DFT results

Q: What does r2SCAN give for La2Y2Ge2O (I4/mmm) (remark: without LO-TO splitting)?
A: The highest optical phonon frequency at Γ is 431 1/cm.

Q: What does HSE06 give for Cs2LiNF6 (Fm-3m) (at 9 GPa) (remark: without LO-TO splitting)?
A: The highest optical phonon frequency at Γ is 478 1/cm.

Q: What does PBEsol give for Al2 As2 Ga1 P1 (Imm2, No. 44) (remark: without LO-TO splitting)?
A: The highest optical phonon frequency at Γ is 424 1/cm.

Task: estimate the PBEsol result for B2 Ni3 Sc1 (P6/mmm, No. 191) (remark: without LO-TO splitting).
Answer: highest optical phonon frequency at Γ 630 1/cm

Q: What does PBEsol give for Co1 Ir2 Nb1 (Ama2, No. 40) (remark: without LO-TO splitting)?
A: The highest optical phonon frequency at Γ is 243 1/cm.

Q: What does SevenNet-0 (machine-learned potential) give for F12 Li2 Os1 Ru1 (C2, No. 5) (remark: without LO-TO splitting)?
A: The highest optical phonon frequency at Γ is 629 1/cm.

Task: estimate the SevenNet-l3i5+D3(BJ) (machine-learned potential) result for Br6 C18 (Fdd2, No. 43) (at a pressure of 1.5 GPa) (remark: without LO-TO splitting).
Answer: highest optical phonon frequency at Γ 2125 1/cm

Q: What does SevenNet-0 (machine-learned potential) give for I4 In3 Rb1 (Cmmm, No. 65) (remark: without LO-TO splitting)?
A: The highest optical phonon frequency at Γ is 73 1/cm.

Task: estimate the PET-OMat-S (machine-learned potential) result for Au2 Ta1 (Immm, No. 71) (remark: without LO-TO splitting).
Answer: highest optical phonon frequency at Γ 149 1/cm

Q: What does r2SCAN give for Ba1 Cd1 F1 Sb1 (P4/nmm, No. 129) (remark: without LO-TO splitting)?
A: The highest optical phonon frequency at Γ is 230 1/cm.

Task: estimate the r2SCAN+D3(BJ) result for CH3SiNO (Pnma) (at 4 GPa) (remark: without LO-TO splitting).
Answer: highest optical phonon frequency at Γ 2385 1/cm

Q: What does PBEsol give for Ba1 La2 O6 Sn1 (R3̄, No. 148) (remark: without LO-TO splitting)?
A: The highest optical phonon frequency at Γ is 590 1/cm.

Task: estimate the PET-OMat-S+D3(BJ) (machine-learned potential) result for Al3 Ga3 In1 Sb7 (R3m, No. 160) (remark: without LO-TO splitting).
Answer: highest optical phonon frequency at Γ 328 1/cm

Q: What does r2SCAN give for Bi1 La6 Se8 (Fm3̄m, No. 225) (remark: without LO-TO splitting)?
A: The highest optical phonon frequency at Γ is 178 1/cm.

Q: What does PET-MAD-S 1.6 (machine-learned potential) give for Ir1 Nb5 (C2/m, No. 12) (remark: without LO-TO splitting)?
A: The highest optical phonon frequency at Γ is 226 1/cm.

Task: estimate the HSE06 result for TaHg3 (P-6m2) (remark: without LO-TO splitting).
Answer: highest optical phonon frequency at Γ 157 1/cm